Compound	Symmetry	Case	Functional	Result	lab value
(1 1 0)-oriented Co$_{7}$Fe$_{3}$ surface	P4/mmm, #123	-	DFT (r2SCAN)	adsorption energy E$_{ads}$ of O at the r2SCAN level -0.67 eV	-
NiAs-type MoN	P63/mmc	-	DFT (r2SCAN)	density ρ 9.09 g/cc; E$_{coh}$ 5.43 eV per atom; density of states at the Fermi level 0.854 per eV per atom	MoN (hexagonal): density = 9.2 g/cm³ (298 K)
La8Mo7O24	P-1	-	r²SCAN+U	density ρ 6.76 g/cc; E$_{hull}$ (compound itself excluded from the hull) 33 meV atom⁻¹	-
LiY11W12O48	Cm	-	r²SCAN+U	theoretical bandgap 1.70 eV	-
RuSiTe	P2$_{1}$/c, #14	-	r²SCAN+rVV10	net spin moment 0.00 μ_B/atom	-
Cd3Zn5O8	Pmc21	-	hybrid DFT (HSE06)	formation enthalpy -1.34 eV per atom	-
Tc$_{2}$TiHf	Fm$\bar{3}$m, #225	-	DFT (r2SCAN)	density ρ 10.98 g/cc; E$_{hull}$ (compound itself excluded from the hull) 27 meV atom⁻¹; E$_{coh}$ 6.38 eV per atom; density of states at the Fermi level 0.79 per eV per atom	-
Ag$_{2}$Ge$_{13}$O$_{24}$	P2$_{1}$/c, #14	-	DFT (PBEsol)	net spin moment 0.00 μ_B/atom	-
Na$_{3}$AsTe$_{3}$	P2$_{1}$3, #198	-	r²SCAN+rVV10	formation enthalpy -0.72 eV per atom	-
ZnPt$_{2}$	I4/mmm, #139	-	DFT (r2SCAN)	shear modulus μ 73 GPa; Young's modulus E 196 GPa	-
pyrochlore yttrium pyrogermanate	-	-	DFT (PBEsol)	density ρ 5.94 g/cc; E$_{hull}$ (compound itself excluded from the hull) -58 meV atom⁻¹	-
As4InPr5	Cmcm	-	r²SCAN+rVV10	formation enthalpy -1.54 eV per atom	-
YFe11Si	P4/nmm	-	DFT (r2SCAN)	shear modulus μ 43 GPa; Young's modulus E 115 GPa	-
Ba$_{3}$Ge$_{2}$Si$_{2}$Te	Cm, #8	-	r²SCAN+rVV10	shear modulus μ 11 GPa; Young's modulus E 30 GPa	-
ZnMg$_{3}$O$_{4}$	I4/mmm, #139	F$_{i}$ center	r²SCAN, against HSE06's band edges	E$_{C}$ − E$_{D}$ 2.38 eV; acceptor energy level E$_{A}$ measured from the top of the valence band 2.06 eV; deepest defect transition level, from the nearer of the VBM and CBM 2.06 eV	-
Cs2TlBiO3	P213	-	the study of doping limits (r²SCAN, against HSE06's band edges)	CBM energy minus n-type Fermi-level pinning energy 0.32 eV	-